First-principles data

MACE-MPA-0 (machine-learned potential) run on YTi2Rh3 (P4/mmm) (remark: without LO-TO splitting) finished: highest optical phonon frequency at Γ = 235 cm^-1
r2SCAN run on Nb2RhCo2 (P4/mbm), Ag substituting for Rh, 1 in 6 finished: ΔE_sub = 1.1 eV
rVV10 run on Sn5Te6 (C2/m), indium-on-tin substitution (InSn) (site 1 of 3), 1/15 substitution finished: ΔE_sub = -0.1 eV
PBEsol run on Y8Ni4AlGa3 (I4/mmm) finished: enthalpy of formation = -0.5 eV per atom
HSE06 run on CaMg6Cu6 (C2/m), zinc-on-copper substitution (ZnCu) (site 2 of 2), 1/12 substitution finished: ΔE_sub = -0.2 eV
PBEsol run on layered hexagonal MgMoN2, chlorine-on-nitrogen substitution (ClN), 1/16 substitution finished: calculated E_gap (HOMO-LUMO) = 0.000 eV
PET-OMat-S (machine-learned potential) run on TiCoNi2Si2 (P21/m) finished: G_VRH = 67.41 GPa, Young's modulus E in the Hill approximation = 180.5 GPa, Poisson's ratio (Voigt–Reuss–Hill average) = 0.339, polycrystalline longitudinal sound velocity = 6.548 km s⁻¹, aggregate shear-wave velocity V_S = 3.234 km s⁻¹, θ_D from the mean sound velocity = 471.6 K
HSE06 run on La2FeZnO6 (R-3) (remark: doubtful: the cell's symmetry or starting geometry may have kept it from a lower structure) finished: D(E) averaged from about 0.4 eV below to about 0.4 eV above E_F = 0.118 states/eV per atom, spin polarisation near the Fermi level = 100 %
r2SCAN run on Y3BiC6N12 (R3) (remark: doubtful) finished: conduction-band effective mass = 2.48 m_0
HSE12s run on Hf2ZrSiC4(11-20) slab (P3m1), film thickness 5.2 Å finished: CBM depth below vacuum = 2.8 eV
r2SCAN run on RuIr2Co2(10-10) slab (P-3m1), film thickness 6.9 Å (remark: doubtful: it includes the strain energy of another functional's geometry) finished: surface energy σ = 2.9 J/m²
r2SCAN-L run on KRuO3 (R-3m), iridium-on-ruthenium substitution (IrRu), 1/8 substitution (remark: doubtful: it includes the strain energy of another functional's geometry) finished: ΔE_sub = 1.6 eV
vdW-DF3-opt2 run on YGa3 (R-3m) finished: D(E) averaged from about 0.4 eV below to about 0.4 eV above E_F = 0.353 states/eV per atom
r2SCAN+D4+SOC run on CdO(10-10) slab (P6_3/mmc), film thickness 10.0 Å finished: IP = 5.3 eV
r2SCAN run on Ca2Pt2Ge(100) slab (Fdd2), film thickness 7.3 Å finished: D(E) averaged from about 0.2 eV below to about 0.2 eV above E_F = 0.545 states/eV per atom
r2SCAN+D3(BJ)-ATM run on CaLa2HfO6 (P2_1/c), silver-on-calcium substitution (AgCa), 1/4 substitution finished: total magnetic moment per cell = 1 μB, maximum spin magnetic moment on a single atom = 0.454 μB
rVV10 run on WSTe (Cm) finished: calculated maximum gap around the Fermi energy = 0.439 eV, calculated E_gap (HOMO-LUMO) = 0.439 eV
r2SCAN run on CsTlO2 (R-3m), neutral cesium vacancy (VCs), simulation box of 28 atoms finished: total magnetic moment per cell = 1 μB, maximum spin magnetic moment on a single atom = 0.094 μB
r2SCAN run on CoPtCu(100) slab (I4mm), film thickness 4.0 Å finished: net spin moment = 0.8 μB/atom
r2SCAN run on Zr6CuTe2 (P-62m) finished: V/N = 22 Å3/atom
MACE-MPA-0+D3(BJ) (machine-learned potential) run on Sr3GeO (Imma), neutral interstitial oxygen (O_i), relative to the pure elements, supercell of 30 atoms finished: defect formation enthalpy ΔH_f = -4.0 eV
r2SCAN run on Ca5Bi3O (Fmmm), Ge substituting for Bi (9-fold site), 1 in 12 finished: ΔE_sub = 0.7 eV
PET-OMat-S (machine-learned potential) run on Ta8AgAu3 (P1) finished: aggregate shear-wave velocity V_S = 1.696 km s⁻¹, θ_D from the mean sound velocity = 216.9 K
PBEsol run on AgAsO2 (C2) finished: V/N = 16 Å3/atom
r2SCAN run on ordered Ga0.625Al0.375P (Pm), tin-on-phosphorus substitution (SnP) (site 1 of 8), 1/16 substitution (remark: doubtful: the moment doesn't fit the electron count, so bands are partly filled on this k-mesh) finished: total magnetic moment per cell = 0.556 μB, maximum spin magnetic moment on a single atom = 0.103 μB
r2SCAN+D3(BJ) run on BiSe2 (C2/m), two-dimensional (2D) nanosheet, 2L (remark: doubtful) finished: CBM depth below vacuum = 3.8 eV
PET-OMat-S (machine-learned potential) run on Cu2SiSe3 (Cc) finished: V/N = 21 Å3/atom
r2SCAN+rVV10 run on TaMo2Si6(100) slab (C2/m), film thickness 17.8 Å finished: D(E) averaged from about 0.2 eV below to about 0.2 eV above E_F = 0.300 states/eV per atom
SOGGA run on HfSnPtSe6 (R3), sheet, 1 layer finished: hole effective mass (harmonic mean over directions) = 0.322 m_0
PBEsol run on V2AlC(11-20) slab (R3m), film thickness 4.3 Å finished: surface energy σ = 3.0 J/m²
r2SCAN+D3(BJ) run on PtSbSe (Pmn21), (100) surface, 10.2 Å film finished: D(E) averaged from about 0.2 eV below to about 0.2 eV above E_F = 0.396 states/eV per atom
optB88-vdW run on Mg3Pd3Ga2(110) slab (Cmcm), film thickness 7.7 Å finished: WF = 3.6 eV